CH₂C(CH₂)CH₂O* dissociation to CH₂C(CH₂)CHO* + H* at the (0001) surface of ruthenium | RPBE//rev-vdW-DF2 | activation barrier from the adsorbed reactant 0.31 eV
reaction Ti(N(CH3)2)2Cl* → Ti(N(CH3)2)Cl* + N(CH3)2* on Al-terminated Al3Ti(110) | rev-vdW-DF2 (remark: this method missed its lab check) | activation barrier from the adsorbed reactant 0.87 eV